Simulation summary

| compound | space group | case | functional | remark | result |
|---|---|---|---|---|---|
| reaction Ni(iPr-amd)2* → Ni(iPr-amd)* + iPr-amd* on Ni/Si-terminated NiSi(111) precovered with 3.9 Cl per nm² | - | 1.54 nm² cell, iPr-amd: N,N'-diisopropylacetamidinate | harmonic transition-state theory on r2SCAN+rVV10//rev-vdW-DF2 | the same calculation in rev-vdW-DF2 missed its lab check on clean surfaces' barriers; the saddle has no imaginary mode on a rigid slab; the layer rearranges into a higher form than its reference, and a lower one may exist; the search may have missed a lower arrangement of the layer; may be too fast, as any rise to the separated fragments isn't counted | log10 of the reactive sticking coefficient at 300 °C, neglecting site blocking by the layer 0.0 |
| amorphous In-Zn mixed oxide with a molar In-to-Zn ratio of 1:1 | - | O atom (bonded to 1 In and 3 Zn; 3.93 Å from the defect) at interstitial H (charge -1; as a hydroxyl; nearest metals Zn at 2.5 Å, Zn at 2.5 Å, In at 2.6 Å, In at 2.9 Å and In at 3.1 Å) | r2SCAN | not checked against measurements; a learned potential made the glass; it may ionize in a larger cell; metals trap two of the electrons, and in HSE06 such forms are almost never as stable as charge +1; includes a lasting rearrangement of the glass; without the cell's charged background, about 0.2 eV higher per unit of positive charge; with the core hole its sign may differ | initial-state ΔBE(O 1s) vs. the O mean in the defect-free film -0.11 eV; initial-state O 1s core-level shift (CLS) from the same atom's binding energy in the pristine structure -0.02 eV |
| F/Si(100)-(2×1) (1 ML, one F per dimer atom) | - | O atom (in C5H2F6O2; bonded to C, and to Si of the surface; accepting an H bond from O) of reacted hexafluoroacetylacetone (enol) (inserted into a surface Si-Si bond), adsorbed at a surface density of 0.85 × 10¹⁴ per cm² | r2SCAN on r2SCAN+rVV10 geometries | other products may be lower | Bader charge on O in the ground state -1.40 e; Bader charge on core-ionised O, counting the hole's positive charge -0.82 e; adsorbate's uptake of Bader electrons in response to core ionisation (overstates the charge transfer) 0.27 |
| N(Si)2(Ga) dangling-bond defect near the interfaces of Si<sub>3</sub>N<sub>4</sub> with the polar faces of Al<sub>0.25</sub>Ga<sub>0.75</sub>N | - | 1.5 Å into the amorphous Si3N4 from interface 1, the metal face, (0001), of Al0.25Ga0.75N against Si3N4, total charge 0, reaction: N-H + H′2 → N-H′ + HH′ | r2SCAN+rVV10 + transition-state theory with a kT/h prefactor | one path at one site in one model; not checked against measurements | log10(k<sub>f</sub>/s⁻¹) with zero-point energy correction at 125 °C -4.5; log10(k<sub>f</sub>/s⁻¹) with zero-point energy correction at 400 °C 2.9; decadic logarithm of the ZPVE-corrected rate constant of the reverse reaction in s⁻¹ at 125 °C -4.5; decadic logarithm of the ZPVE-corrected rate constant of the reverse reaction in s⁻¹ at 400 °C 2.9 |
| a shorted capacitor of wurtzite Al0.67Sc0.33N (0001) between Ti-ended TiN(111) electrodes | - | 8 cation planes thick, ordered alloy with zigzag chains of the rarer cation, rock-salt TiN strained to fit the film, abrupt single-domain model, polarized from bottom to top, with one N vacancy in the layer of cation plane 7 from the bottom, one per 55 Å², neutral cell | LDA on r2SCAN+rVV10 geometries | not checked against measurements; the electrode is strained by up to 5.6% | vacancy formation energy E<sub>f</sub> (N<sub>2</sub> reference at 0 K, no correction) 4.37 eV |
| CuAu | P4/mmm | cleavage on the (001) plane, L10 structure, cut between atomic planes 1.79 Å apart, with Cu outermost on one side and Au on the other | RPBE on rescaled r2SCAN geometries | not checked against measurements | work of cleavage into two relaxed (1×1) surfaces 1.936 J m-2; ideal work of separation W<sub>sep</sub> to create two unrelaxed surfaces 1.97 J m-2; rigid-block cohesive strength estimated at the separation of maximum traction in r2SCAN 14.6 GPa |
| TS1 structure for attack of HBr on In(OH)<sub>2</sub>(H<sub>2</sub>O)-OIn(OH)<sub>2</sub>(H<sub>2</sub>O) (a molecular model of In<sub>2</sub>O<sub>3</sub>) leading to In–O cleavage in water | - | 3 further explicit waters, etchant at 1 mol/L, its parts already together, a path on which the metal first binds the new group; at this point: In-Br forms | ωB97M-V/SMD//B3LYP-D4 | - | Wiberg bond index of the forming In–Br bond 0.24 |
| one sulfur atom introduced into the amorphous TaN structure | - | in one cell, at the highest saddle of the easiest endless path, with nearby atoms N 1.65, Ta 2.42, Ta 2.59, Ta 2.60, Ta 2.67, Ta 2.86, Ta 3.05, Ta 3.07 Å away, without zero-point energy | RPBE on rescaled r2SCAN geometries | not checked against measurements; the glass itself settled at a saddle, which makes this unsure; a most stable site has a host atom moved to another place, and a lower one may have been missed; for H in metallic glasses such barriers are mostly above the measured ones; a learned potential made the glass | energy barrier to diffusion E<sub>diff</sub> 4.15 eV |